First-principles data

Compound	System	Functional	Remark	Result
ligand exchange [WO(O2)(OH)2(H2O)2] + H2O2 → [WO(O2)2(H2O)2] + 2 H2O in water	ligand, in any protonation state: peroxide	ωB97M-V/SMD//B3LYP-D4 with 12 explicit outer waters	not checked against measurements, and ωB97M-V/SMD's mean absolute error on binding constants is 1.8 log units	logarithm of the equilibrium constant (log_10 K) at 25 °C 2.9; ΔG°_rxn(25 °C) -16.6 kJ/mol
1:1 complex formation in water (RuOF4(HF) + HF ⇄ RuF6(H2O))	-	LC-ωPBE-D3(BJ)/SMD//B3LYP-D4 with no outer waters	not checked against measurements, and ωB97M-V/SMD's mean absolute error on binding constants is 8.1 log units	logarithm of the equilibrium constant (log_10 K) at 25 °C -28.0
the aqueous equilibrium [Sb(OH)6]⁻ + HF ⇌ [SbF(OH)5]⁻ + H2O	-	PBE0-D3(BJ)/SMD//B3LYP-D4 with no outer waters	not checked against measurements, and ωB97M-V/SMD's mean absolute error on binding constants is 8.1 log units	logarithm of the equilibrium constant (log_10 K) at 25 °C 8.3
formation of [Sn(HO2)2(OH)2(H2O)2] and H2O from [Sn(HO2)(OH)3(H2O)2] and H2O2 in aqueous solution	ligand, in any protonation state: peroxide	ωB97M-V/SMD//B3LYP-D4 with 12 explicit outer waters	not checked against measurements, and ωB97M-V/SMD's mean absolute error on binding constants is 1.8 log units	logarithm of the equilibrium constant (log_10 K) at 25 °C -1.8; ΔG°_rxn(25 °C) 10.5 kJ/mol
aqueous conversion of [MoO4]²⁻ to [MoO3(C6H5O)(OH)]²⁻ by uptake of one neutral C6H6O molecule	ligand, in any protonation state: phenolate	ωB97M-V/C-PCM//B3LYP-D4 with no outer waters	not checked against measurements, and ωB97M-V/SMD's mean absolute error on binding constants is 8.1 log units	logarithm of the equilibrium constant (log_10 K) at 25 °C -8.5
[Sn(OH)6]²⁻(aq) + C2H2O4(aq) ⇌ [Sn(C2O4)(OH)4]²⁻(aq) + 2 H2O	ligand, in any protonation state: oxalate	ωB97M-V/C-PCM//B3LYP-D4 with no outer waters	not checked against measurements, and ωB97M-V/SMD's mean absolute error on binding constants is 8.1 log units	logarithm of the equilibrium constant (log_10 K) at 25 °C 26.8
formation of [Zr(C2O4)2(H2O)4] and H2O from [Zr(C2O4)(OH)2(H2O)3] and C2H2O4 in aqueous solution	ligand, in any protonation state: oxalate	r2SCAN-D4/SMD//B3LYP-D4 with 12 explicit outer waters	not checked against measurements, and ωB97M-V/SMD's mean absolute error on binding constants is 1.8 log units	logarithm of the equilibrium constant (log_10 K) at 25 °C 8.6
ligand-exchange equilibrium [TaF4(OH)2]⁻ + HF ⇌ [TaF5(OH)]⁻ + H2O in water	-	ωB97M-V/SMD//B3LYP-D4 with 12 explicit outer waters plus a DLPNO-CCSD(T) correction found without them	not checked against measurements, and ωB97M-V/SMD's mean absolute error on binding constants is 1.8 log units	logarithm of the equilibrium constant (log_10 K) at 25 °C 3.4
the aqueous equilibrium [Zr(C2H4NO2)(OH)3(H2O)] + C2H5NO2 ⇌ [Zr(C2H4NO2)2(OH)2(H2O)] + H2O	ligand, in any protonation state: glycinate	ωB97M-V/C-PCM//B3LYP-D4 with no outer waters	not checked against measurements, and ωB97M-V/SMD's mean absolute error on binding constants is 8.1 log units	logarithm of the equilibrium constant (log_10 K) at 25 °C 5.3
[Ge(OH)6]²⁻(aq) + C2H2O4(aq) ⇌ [Ge(C2O4)(OH)4]²⁻(aq) + 2 H2O	ligand, in any protonation state: oxalate	DLPNO-CCSD(T)/CBS//B3LYP-D4 plus ωB97M-V/SMD solvation with no outer waters	not checked against measurements, and ωB97M-V/SMD's mean absolute error on binding constants is 8.1 log units	logarithm of the equilibrium constant (log_10 K) at 25 °C 27.1
the aqueous equilibrium [Ta(C6H4O2)(OH)3(H2O)] + C6H6O2 ⇌ [Ta(C6H4O2)2(OH)(H2O)2] + H2O	ligand, in any protonation state: catecholate	ωB97M-V/C-PCM//B3LYP-D4 with no outer waters	not checked against measurements, and ωB97M-V/SMD's mean absolute error on binding constants is 8.1 log units	logarithm of the equilibrium constant (log_10 K) at 25 °C -1.7
ligand exchange [Ti(OH)4(H2O)2] + C7H5NO4 → [TiO(C7H3NO4)(H2O)3] + 2 H2O in water	ligand, in any protonation state: dipicolinate	PBE0-D3(BJ)/SMD//B3LYP-D4 with 12 explicit outer waters	not checked against measurements, and ωB97M-V/SMD's mean absolute error on binding constants is 1.8 log units	logarithm of the equilibrium constant (log_10 K) at 25 °C 15.7